formula  space group  case  theory  remark  result
CuInW2O8  C2/c  Cu on In's site  r²SCAN with HSE06 band edges  further charges may be stable  300 K emission peak width (FWHM) for capture of a CBM electron by the -1 charge state 0.31 eV
α-NdB3O6  -  zirconium replacing neodymium (ZrNd)  r²SCAN with HSE06 band edges  -  full width at half maximum of the emission band at 300 K for hole capture at charge 0 0.74 eV